AM05 predicts that Y8Te3 in R-3m, no. 166 has a computed energy gap of 0.0 eV.
r2SCAN+D3(BJ)-ATM predicts that C20H8Se2 in P2_1/c, no. 14 has an atomic volume of 11 Å³/atom.
MACE-MPA-0 (machine-learned potential) predicts that V5Mn6Si in Cmmm has a bulk modulus B0 of 239 GPa.
PBEsol predicts that Zn5CdGeO8 in Immm, no. 71 has a formation energy of -1.4 eV/atom.
MACE-MPA-0 (machine-learned potential) gives Al4PNSb2 in I-42m, no. 121 an atomic volume of 21 Å³/atom.
HSE06 predicts that CdZn5S6 in R3, no. 146 has a unit-cell edge length a of 6.733 Å, a cell length c of 19.07 Å, a ρ_calc of 4.202 g cm⁻³, an avg. NN distance rNN of 2.363 Å, a shortest S–neighbor distance in the first coordination shell of 2.336 Å and a largest S–ligand distance in the first coordination shell of 2.519 Å.
optB88-vdW gives Nb6GeSb in Pm-3, no. 200 (remark: doubtful: the average over energy may be far from the value at the Fermi level itself, and can even change the other way) a density of states within about 0.2 eV of the Fermi energy of 1.224 states/eV per atom.
PBEsol predicts that RbHg2AlTe4 in I222, no. 23 has an orientationally averaged effective hole mass (harmonic average) of 0.748 m_0, a G_VRH of 8.37 GPa, an E_VRH of 21.42 GPa, a ν (Hill average) of 0.279 and a vL (polycrystal) of 2.140 km s⁻¹.